Computed values

formula	space group	functional	ΔE_f [eV atom⁻¹]
In4GaP2As3	#160	PET-OMat-S (machine-learned potential)	-0.24